crystal & system & theory & remark & E$_a$(molecular desorption, 250 °C) in the Arrhenius rate law [eV] & 150 °C rate constant for desorption as the intact molecule, as log10(k/s⁻¹) & 250 °C rate constant for desorption as the intact molecule, as log10(k/s⁻¹) & 350 °C rate constant for desorption as the intact molecule, as log10(k/s⁻¹) & 450 °C rate constant for desorption as the intact molecule, as log10(k/s⁻¹) \\
\hline
a-SiO$_2$ with a surface OH coverage of 4.1 per nm² & tris(dimethylamino)silane adsorbed, supercell area of 1.45 nm² & transition-state theory on ωB97M-V//r2SCAN+rVV10 & not checked against measurements; one patch of a glass that a learned potential made; the slab has a lower form & 1.13 & 6.4 & 9.0 & 10.7 & 11.9 \\